Computed values

When cubic Cu$_3$B$_7$O$_{13}$Cl boracite is calculated with DFT-r2SCAN, the electron effective mass for density of states calculations is 31 m_0, the effective density of states at the conduction band edge at 300 K is 4.3e+21 cm⁻³, the energy distance to the next-lowest conduction band with the same spin orientation is 0.00 eV, the m$_h$* is 2.5 m_0, the hole DOS mass m$_{dh}$ is 12 m_0 and the effective density of states in the valence band at 300 K is 1.1e+21 cm⁻³.
We ran DFT-r2SCAN on ordered BeGeAs$_{0.5}$P$_{1.5}$ in C2 and found that its electron effective mass for density of states calculations is 0.61 m_0, its effective density of states at the conduction band edge at 300 K is 1.2e+19 cm⁻³, its spacing of the two lowest CBs is 0.03 eV, its m$_h$* is 0.36 m_0, its hole DOS mass m$_{dh}$ is 0.64 m_0 and its effective density of states in the valence band at 300 K is 1.3e+19 cm⁻³.
We ran DFT-r2SCAN on Sr$_2$HCl$_2$F in P$\bar{4}$m2 and found that its electron effective mass for density of states calculations is 0.55 m_0, its effective density of states at the conduction band edge at 300 K is 1e+19 cm⁻³, its spacing of the two lowest CBs is 1.03 eV, its m$_h$* is 4.1 m_0, its hole DOS mass m$_{dh}$ is 9.7 m_0 and its effective density of states in the valence band at 300 K is 7.6e+20 cm⁻³.
We ran DFT-r2SCAN on GdYScSbO7 in Imma and found that its electron effective mass for density of states calculations is 0.59 m_0, its effective density of states at the conduction band edge at 300 K is 1.1e+19 cm⁻³, its energy distance to the next-lowest conduction band with the same spin orientation is 0.66 eV, its m$_h$* is 1.3 m_0, its hole DOS mass m$_{dh}$ is 1.6 m_0 and its effective density of states in the valence band at 300 K is 5.2e+19 cm⁻³.
When Rb2Ca2Si3O9 in Pc is calculated with DFT-r2SCAN, the electron effective mass for density of states calculations is 0.50 m_0, the effective density of states at the conduction band edge at 300 K is 8.9e+18 cm⁻³, the spacing of the two lowest CBs is 1.23 eV, the m$_h$* is 32 m_0, the hole DOS mass m$_{dh}$ is 22 m_0 and the effective density of states in the valence band at 300 K is 2.6e+21 cm⁻³.
When Zr$_3$Sn$_2$Se$_8$ in C2/m is calculated with r2SCAN+rVV10, the electron effective mass for density of states calculations is 0.69 m_0, the effective density of states at the conduction band edge at 300 K is 1.4e+19 cm⁻³, the spacing of the two lowest CBs is 0.33 eV, the m$_h$* is 0.46 m_0, the hole DOS mass m$_{dh}$ is 0.74 m_0 and the effective density of states in the valence band at 300 K is 1.6e+19 cm⁻³.
When ordered AgBiSe$_{0.5}$S$_{1.5}$ in Imm2 is calculated with DFT-r2SCAN, the electron effective mass for density of states calculations is 0.79 m_0, the effective density of states at the conduction band edge at 300 K is 1.8e+19 cm⁻³, the spacing of the two lowest CBs is 0.08 eV, the m$_h$* is 0.57 m_0, the hole DOS mass m$_{dh}$ is 2.1 m_0 and the effective density of states in the valence band at 300 K is 7.4e+19 cm⁻³.
When C9H8MgN2O6 in Cc is calculated with r2SCAN+rVV10, the electron effective mass for density of states calculations is 15 m_0, the effective density of states at the conduction band edge at 300 K is 1.4e+21 cm⁻³, the spacing of the two lowest CBs is 0.00 eV, the m$_h$* is 6.6 m_0, the hole DOS mass m$_{dh}$ is 6.9 m_0 and the effective density of states in the valence band at 300 K is 4.5e+20 cm⁻³.
We ran r2SCAN+U on Sr$_4$NiTaO$_8$ in Cmmm and found that its electron effective mass for density of states calculations is 1.5 m_0, its effective density of states at the conduction band edge at 300 K is 4.7e+19 cm⁻³, its energy distance to the next-lowest conduction band with the same spin orientation is 3.40 eV, its energy of the opposite-spin conduction band minimum above the CBM is 1.92 eV, its m$_h$* is 0.73 m_0 and its hole DOS mass m$_{dh}$ is 2.0 m_0.
We ran r2SCAN+rVV10 on LiCeBrCl$_4$ in C2/m and found that its electron effective mass for density of states calculations is 40 m_0, its effective density of states at the conduction band edge at 300 K is 6.5e+21 cm⁻³, its spacing of the two lowest CBs is 0.00 eV, its m$_h$* is 4.1 m_0, its hole DOS mass m$_{dh}$ is 4.7 m_0 and its effective density of states in the valence band at 300 K is 2.6e+20 cm⁻³.
We ran r2SCAN+rVV10 on TlUH₂Cl₈ in P1̄ and found that its electron effective mass for density of states calculations is 9.6 m_0, its effective density of states at the conduction band edge at 300 K is 7.4e+20 cm⁻³, its energy distance to the next-lowest conduction band with the same spin orientation is 0.00 eV, its energy of the opposite-spin conduction band minimum above the CBM is 0.25 eV, its hole DOS mass m$_{dh}$ is 23 m_0 and its effective density of states in the valence band at 300 K is 2.7e+21 cm⁻³.
When Sr$_2$CoPoO$_6$ in P2$_1$/c is calculated with r2SCAN+U, the electron effective mass for density of states calculations is 0.62 m_0, the effective density of states at the conduction band edge at 300 K is 1.2e+19 cm⁻³, the energy distance to the next-lowest conduction band with the same spin orientation is 1.06 eV, the m$_h$* is 1.4 m_0, the hole DOS mass m$_{dh}$ is 2.5 m_0 and the effective density of states in the valence band at 300 K is 1e+20 cm⁻³.
We ran r2SCAN+U on Ag2FeAlO4 in P-3m1 and found that its electron effective mass for density of states calculations is 0.98 m_0, its effective density of states at the conduction band edge at 300 K is 2.4e+19 cm⁻³, its energy distance to the next-lowest conduction band with the same spin orientation is 0.06 eV, its m$_h$* is 3.5 m_0, its hole DOS mass m$_{dh}$ is 8.1 m_0 and its effective density of states in the valence band at 300 K is 5.8e+20 cm⁻³.
When TaV(PO$_4$)$_3$ in R3c is calculated with r2SCAN+U, the electron effective mass for density of states calculations is 6.5 m_0, the effective density of states at the conduction band edge at 300 K is 4.2e+20 cm⁻³, the energy distance to the next-lowest conduction band with the same spin orientation is 0.00 eV, the energy of the opposite-spin conduction band minimum above the CBM is 0.83 eV, the m$_h$* is 5.5 m_0 and the hole DOS mass m$_{dh}$ is 2.8 m_0.
When Bi$_3$CmS$_6$ in P2$_1$/m is calculated with r2SCAN+rVV10, the electron effective mass for density of states calculations is 0.78 m_0, the effective density of states at the conduction band edge at 300 K is 1.7e+19 cm⁻³, the energy distance to the next-lowest conduction band with the same spin orientation is 0.39 eV, the m$_h$* is 1.2 m_0, the hole DOS mass m$_{dh}$ is 1.5 m_0 and the effective density of states in the valence band at 300 K is 4.6e+19 cm⁻³.
We ran r2SCAN+rVV10 on RbAgScBr$_5$ in C2/c and found that its electron effective mass for density of states calculations is 1.4 m_0, its effective density of states at the conduction band edge at 300 K is 4.3e+19 cm⁻³, its spacing of the two lowest CBs is 0.18 eV, its m$_h$* is 1.8 m_0, its hole DOS mass m$_{dh}$ is 1.6 m_0 and its effective density of states in the valence band at 300 K is 5.3e+19 cm⁻³.
We ran DFT-r2SCAN on AgAuF$_5$ in P$\bar{1}$ and found that its electron effective mass for density of states calculations is 6.1 m_0, its effective density of states at the conduction band edge at 300 K is 3.8e+20 cm⁻³, its energy distance to the next-lowest conduction band with the same spin orientation is 1.60 eV, its m$_h$* is 1.3 m_0, its hole DOS mass m$_{dh}$ is 3.9 m_0 and its effective density of states in the valence band at 300 K is 1.9e+20 cm⁻³.
We ran DFT-r2SCAN on CsRh(SeO$_4$)$_2$ in P$\bar{3}$ and found that its electron effective mass for density of states calculations is 13 m_0, its effective density of states at the conduction band edge at 300 K is 1.2e+21 cm⁻³, its spacing of the two lowest CBs is 0.05 eV, its m$_h$* is 21 m_0, its hole DOS mass m$_{dh}$ is 25 m_0 and its effective density of states in the valence band at 300 K is 3.1e+21 cm⁻³.
When strontium ferromolybdate (Sr₂FeMoO₆) in P2₁/c, #14 is calculated with r2SCAN+U, the electron effective mass for density of states calculations is 1.5 m_0, the effective density of states at the conduction band edge at 300 K is 4.8e+19 cm⁻³, the energy distance to the next-lowest conduction band with the same spin orientation is 0.00 eV, the energy of the opposite-spin conduction band minimum above the CBM is 1.39 eV, the m$_h$* is 2.1 m_0 and the hole DOS mass m$_{dh}$ is 1.8 m_0.
When Fr2PuO5 in P4/mmm is calculated with r2SCAN+rVV10, the electron effective mass for density of states calculations is 26 m_0, the effective density of states at the conduction band edge at 300 K is 3.4e+21 cm⁻³, the spacing of the two lowest CBs is 0.79 eV, the m$_h$* is 2.7 m_0, the hole DOS mass m$_{dh}$ is 6.1 m_0 and the effective density of states in the valence band at 300 K is 3.8e+20 cm⁻³.
When TlSeS in C2 is calculated with r2SCAN+rVV10, the electron effective mass for density of states calculations is 0.75 m_0, the effective density of states at the conduction band edge at 300 K is 1.6e+19 cm⁻³, the spacing of the two lowest CBs is 0.99 eV, the m$_h$* is 0.42 m_0, the hole DOS mass m$_{dh}$ is 0.66 m_0 and the effective density of states in the valence band at 300 K is 1.3e+19 cm⁻³.
When RbPbPaO$_5$ in C2/c is calculated with DFT-r2SCAN, the electron effective mass for density of states calculations is 0.95 m_0, the effective density of states at the conduction band edge at 300 K is 2.3e+19 cm⁻³, the spacing of the two lowest CBs is 0.78 eV, the m$_h$* is 1.6 m_0, the hole DOS mass m$_{dh}$ is 2.9 m_0 and the effective density of states in the valence band at 300 K is 1.2e+20 cm⁻³.
When ZnNiGeO$_4$ in P4$_1$22 is calculated with r2SCAN+U, the electron effective mass for density of states calculations is 0.30 m_0, the effective density of states at the conduction band edge at 300 K is 4.1e+18 cm⁻³, the energy distance to the next-lowest conduction band with the same spin orientation is 1.59 eV, the m$_h$* is 5.9 m_0, the hole DOS mass m$_{dh}$ is 9.4 m_0 and the effective density of states in the valence band at 300 K is 7.3e+20 cm⁻³.
We ran DFT-r2SCAN on BiAsO$_4$ in Cmcm and found that its electron effective mass for density of states calculations is 1.5 m_0, its effective density of states at the conduction band edge at 300 K is 4.8e+19 cm⁻³, its spacing of the two lowest CBs is 0.22 eV, its m$_h$* is 0.92 m_0, its hole DOS mass m$_{dh}$ is 4.1 m_0 and its effective density of states in the valence band at 300 K is 2.1e+20 cm⁻³.
When Cs3TbEr2S6 in C2/m is calculated with r2SCAN+rVV10, the electron effective mass for density of states calculations is 1.1 m_0, the effective density of states at the conduction band edge at 300 K is 3e+19 cm⁻³, the spacing of the two lowest CBs is 0.60 eV, the m$_h$* is 0.97 m_0, the hole DOS mass m$_{dh}$ is 1.9 m_0 and the effective density of states in the valence band at 300 K is 6.4e+19 cm⁻³.
When C$_{14}$H$_{20}$Cl$_4$N$_2$O$_4$U in P$\bar{1}$ is calculated with r2SCAN+rVV10, the electron effective mass for density of states calculations is 29 m_0, the effective density of states at the conduction band edge at 300 K is 3.9e+21 cm⁻³, the spacing of the two lowest CBs is 0.15 eV, the m$_h$* is 33 m_0, the hole DOS mass m$_{dh}$ is 13 m_0 and the effective density of states in the valence band at 300 K is 1.2e+21 cm⁻³.
When RbMgCd3Sb3 in Pmm2 is calculated with r2SCAN+rVV10, the electron effective mass for density of states calculations is 0.41 m_0, the effective density of states at the conduction band edge at 300 K is 6.5e+18 cm⁻³, the spacing of the two lowest CBs is 0.82 eV, the m$_h$* is 0.76 m_0, the hole DOS mass m$_{dh}$ is 1.9 m_0 and the effective density of states in the valence band at 300 K is 6.5e+19 cm⁻³.
We ran DFT-r2SCAN on BaPaUO$_6$ in P$\bar{3}$1c and found that its electron effective mass for density of states calculations is 4.9 m_0, its effective density of states at the conduction band edge at 300 K is 2.7e+20 cm⁻³, its energy distance to the next-lowest conduction band with the same spin orientation is 0.00 eV, its energy of the opposite-spin conduction band minimum above the CBM is 0.20 eV, its hole DOS mass m$_{dh}$ is 30 m_0 and its effective density of states in the valence band at 300 K is 4.1e+21 cm⁻³.
When pyrochlore Ca$_2$Sb$_2$O$_7$ is calculated with DFT-r2SCAN, the electron effective mass for density of states calculations is 0.29 m_0, the effective density of states at the conduction band edge at 300 K is 3.9e+18 cm⁻³, the spacing of the two lowest CBs is 4.13 eV, the m$_h$* is 3.3 m_0, the hole DOS mass m$_{dh}$ is 6.9 m_0 and the effective density of states in the valence band at 300 K is 4.6e+20 cm⁻³.
We ran r2SCAN+rVV10 on C13H13NO3 in P21 and found that its electron effective mass for density of states calculations is 8.4 m_0, its effective density of states at the conduction band edge at 300 K is 6.1e+20 cm⁻³, its spacing of the two lowest CBs is 0.20 eV, its m$_h$* is 10 m_0, its hole DOS mass m$_{dh}$ is 6.7 m_0 and its effective density of states in the valence band at 300 K is 4.4e+20 cm⁻³.
We ran DFT-r2SCAN on Ac2ZnTiO6 in P4mm and found that its electron effective mass for density of states calculations is 11 m_0, its effective density of states at the conduction band edge at 300 K is 8.7e+20 cm⁻³, its spacing of the two lowest CBs is 0.00 eV, its m$_h$* is 1.1 m_0, its hole DOS mass m$_{dh}$ is 1.6 m_0 and its effective density of states in the valence band at 300 K is 5.3e+19 cm⁻³.
We ran r2SCAN+rVV10 on NpSCl in Pmmn and found that its electron effective mass for density of states calculations is 13 m_0, its effective density of states at the conduction band edge at 300 K is 1.2e+21 cm⁻³, its energy distance to the next-lowest conduction band with the same spin orientation is 0.00 eV, its m$_h$* is 4.4 m_0, its hole DOS mass m$_{dh}$ is 4.5 m_0 and its effective density of states in the valence band at 300 K is 2.4e+20 cm⁻³.